First-principles data

crystal & symmetry & functional & result \\
\hline
TbPaMoO6 & P42nm & r²SCAN & net magnetic moment excluding 4f moments 2 μB per formula unit; magnetisation excluding the 4f contribution 0.19 T \\
Zr2Co2Ag & P4/mbm & r²SCAN & Co–Co nearest-neighbor distance 2.40 Å; nearest-neighbour Zr–Co distance 2.64 Å; nearest-neighbour Co–Ag distance 2.84 Å \\